Calculated properties

Crystal & System & Functional & Remark & Result \\
\hline
gaseous CoCl(CO)3 & name: tricarbonylchlorocobalt & ωB97M-V//ωB97X-D3(BJ) & a ground state's spin is unsure & Co 3d contribution to the orbital from which the electron is removed in vertical ionisation 64 %; C 2p contribution to the orbital from which the electron is removed in vertical ionisation 12 %; Cl 3p contribution to the orbital from which the electron is removed in vertical ionisation 10 %; O 2p contribution to the orbital from which the electron is removed in vertical ionisation 9 %; rms radius of the orbital vacated by ionization without geometry relaxation 1.5 Å \\
gaseous Co(acac) & name: (acetylacetonato)cobalt & ωB97M-V//ωB97X-D3(BJ) & - & Co 3d contribution to the orbital from which the electron is removed in vertical ionisation 79 %; Co 4s contribution to the orbital from which the electron is removed in vertical ionisation 18 %; rms radius of the orbital vacated by ionization without geometry relaxation 1.1 Å \\
gaseous CoCl3 & name: cobalt trichloride & ωB97M-V//ωB97X-D3(BJ) & - & Co 3d contribution to the orbital from which the electron is removed in vertical ionisation 92 %; Co 4s contribution to the orbital from which the electron is removed in vertical ionisation 5 %; rms radius of the orbital vacated by ionization without geometry relaxation 0.8 Å \\
gaseous Co(OH)2 & name: dihydroxocobalt & ωB97M-V//ωB97X-D3(BJ) & - & Co 3d contribution to the orbital from which the electron is removed in vertical ionisation 73 %; Co 4s contribution to the orbital from which the electron is removed in vertical ionisation 22 %; rms radius of the orbital vacated by ionization without geometry relaxation 1.0 Å \\